At the HSE06 level, interstitial oxygen in amorphous indium zinc oxide (In:Zn = 2:1) (mean over 3 sites with 4 In around the defect's anion) (remark: a learned potential made the glass; not checked against measurements; it may sooner change its charge at most sites; a lower hop is often missed) shows a lowest single-hop barrier (charge -2, the spare oxide ion moves on) of 1.18 eV.
At the HSE06 level, the fluorine-on-oxygen substitutional defect in amorphous indium-gallium-zinc oxide (In:Ga:Zn molar ratio of 2:3:1) (mean over sites) (remark: a learned potential made the glass; not checked against measurements; a lower hop is often missed; one hop doesn't show how mobile it is) shows a minimum F jump barrier, charge state +1 of 1.57 eV.
According to r2SCAN, oxygen vacancy in amorphous In–W–O (In:W = 14:1) (mean over sites) (remark: a learned potential made the glass; not checked against measurements) has a minimum activation energy for a single vacancy jump, charge state +2 of 0.59 eV.
According to HSE06 (relaxed in HSE06), an O vacancy in amorphous In-Ta oxide (In:Ta = 5:1) (mean over sites) (remark: a learned potential made the glass; not checked against measurements) has a minimum activation energy for a single vacancy jump, charge state +2 of 0.63 eV.
According to DD-PBE0, interstitial oxygen in amorphous indium zinc oxide (In:Zn = 1:1) (mean over sites) (remark: a learned potential made the glass; not checked against measurements; it may sooner change its charge at most sites; a lower hop is often missed; the sites that gave a value needn't be typical) has a lowest single-hop barrier (charge -2, the spare oxide ion moves on) of 0.75 eV.
At the HSE06 (relaxed in HSE06) level, the fluorine-on-oxygen substitutional defect in InGaZnO<sub>4</sub> (amorphous) (mean over sites) (remark: a learned potential made the glass; not checked against measurements; a lower hop is often missed; one hop doesn't show how mobile it is; the sites that gave a value needn't be typical) shows a minimum F jump barrier, charge state +1 of 1.81 eV.
According to r2SCAN, interstitial fluorine in amorphous gallium zinc oxide (Ga:Zn = 5:1) (mean over sites) (remark: a learned potential made the glass; not checked against measurements; a lower hop is often missed; one hop doesn't show how mobile it is) has a minimum F jump barrier, charge state -1 of 0.85 eV.